DFT results

Formula, Symmetry, Theory, Result
trigonal AlPSiSe, P3m1, MACE-MPA-0+D3(BJ) (machine-learned potential), elastic constant C44 18.28 GPa; Poisson's ratio (Hill average) 0.259
rhombohedral ordered Mg1.5Zn0.5GeO4, R-3m, rigid-ion Morse (force field), elastic constant C44 78.77 GPa; Poisson's ratio (Hill average) 0.286; longitudinal speed of sound in a polycrystal 7.796 km/s; transverse speed of sound in a polycrystal 4.268 km/s; elastic Debye temperature 651.4 K
MnV3P2, I4mm, GGA-PBEsol, elastic constant C44 108.2 GPa; largest spin moment on one atom 2.293 μB
tetragonal RhLa2CaSr, P4/mmm, MACE-MPA-0 (machine-learned potential), elastic constant C44 11.38 GPa; Poisson's ratio (Hill average) 0.313; longitudinal speed of sound in a polycrystal 3.454 km/s; transverse speed of sound in a polycrystal 1.802 km/s; elastic Debye temperature 178.4 K
TiRuNiAl, P4mm, PET-OMAD-S (machine-learned potential), elastic constant C44 80.36 GPa; Poisson's ratio (Hill average) 0.284; longitudinal speed of sound in a polycrystal 6.398 km/s; transverse speed of sound in a polycrystal 3.516 km/s; elastic Debye temperature 494.9 K
rhombohedral HgMg6S6Se, R3m, PET-OMat-S (machine-learned potential), elastic constant C44 16.28 GPa; Poisson's ratio (Hill average) 0.344; longitudinal speed of sound in a polycrystal 5.016 km/s; transverse speed of sound in a polycrystal 2.443 km/s; elastic Debye temperature 282.7 K
tetragonal Al6TaCu, P4/mmm, EAM (force field), elastic constant C44 45.96 GPa; Poisson's ratio (Hill average) 0.369; longitudinal speed of sound in a polycrystal 4.778 km/s; transverse speed of sound in a polycrystal 2.179 km/s; elastic Debye temperature 290.1 K
rhombohedral CuSiAsS, R3m, PET-OMAD-S (machine-learned potential), elastic constant C44 30.91 GPa; Poisson's ratio (Hill average) 0.301; longitudinal speed of sound in a polycrystal 5.487 km/s; transverse speed of sound in a polycrystal 2.927 km/s; elastic Debye temperature 366.6 K
CdZn5S4Se2, P3m1, PET-MAD-S 1.6 (machine-learned potential), elastic constant C44 23.33 GPa; Poisson's ratio (Hill average) 0.315; longitudinal speed of sound in a polycrystal 4.728 km/s; transverse speed of sound in a polycrystal 2.457 km/s; elastic Debye temperature 294.3 K
tetragonal TlCd2AgSe4, I-42m, GGA-PBEsol, elastic constant C44 20.13 GPa; Poisson's ratio (Hill average) 0.375; longitudinal speed of sound in a polycrystal 3.319 km/s; transverse speed of sound in a polycrystal 1.485 km/s; elastic Debye temperature 163.7 K
Cs3OI, Pm-3m, N12, elastic constant C44 7.97 GPa; Poisson's ratio (Hill average) 0.247; longitudinal speed of sound in a polycrystal 2.449 km/s; transverse speed of sound in a polycrystal 1.420 km/s; elastic Debye temperature 136.2 K
Zn3InSnSe2, R-3m, PET-OMat-S (machine-learned potential), elastic constant C44 14.53 GPa; Poisson's ratio (Hill average) 0.382; longitudinal speed of sound in a polycrystal 3.200 km/s; transverse speed of sound in a polycrystal 1.397 km/s; elastic Debye temperature 169.1 K
cubic Zn2AgPt, Fm-3m, HSE06 hybrid DFT, elastic constant C44 74.51 GPa; Poisson's ratio (Hill average) 0.391
tetragonal SnCdBeSiP4, I-4, PET-OMat-S (machine-learned potential), elastic constant C44 54.17 GPa; highest zone-centre vibration of the computed cell 500.5 cm⁻¹; energy of mixing from BeCdSn2P4 and BeCdSi2P4 in the I-4 structure 28.25 meV/atom; Poisson's ratio (Hill average) 0.259; longitudinal speed of sound in a polycrystal 5.744 km/s; transverse speed of sound in a polycrystal 3.275 km/s
CaCu4P2, R-3m, MACE-MPA-0 (machine-learned potential), elastic constant C44 36.74 GPa; Poisson's ratio (Hill average) 0.334; longitudinal speed of sound in a polycrystal 5.106 km/s; transverse speed of sound in a polycrystal 2.548 km/s; elastic Debye temperature 345.6 K
rhombohedral PbIn2BaO6, R-3, MACE-MPA-0 (machine-learned potential), elastic constant C44 16.12 GPa; Poisson's ratio (Hill average) 0.320; longitudinal speed of sound in a polycrystal 4.347 km/s; transverse speed of sound in a polycrystal 2.237 km/s; elastic Debye temperature 283.2 K